Simulation summary

formula  symmetry  case  functional  result
CaPd12Sn3  #123  -  r²SCAN  unit-cell parameter a 4.033 Å; c 16.03 Å
Cu5In  #189  -  r²SCAN  unit-cell parameter a 4.602 Å; c 4.260 Å; density 9.191 g/cc; mean distance to the closest neighbouring atom 2.581 Å; minimum nearest-neighbour distance 2.550 Å
La2FeZnC  #123  Ga dopant on a Zn site, 16.7% Ga doping  r²SCAN  unit-cell parameter a 5.384 Å; c 3.697 Å; relative change in volume per atom 2.586 %
Hf5Te4  #87  Se dopant on a Te site, 1 in every 12 substituted  r²SCAN  unit-cell parameter a 10.71 Å; c 3.759 Å; average distance from the dopant site to its 6 nearest neighbors 2.800 Å; relative change in volume per atom -1.077 %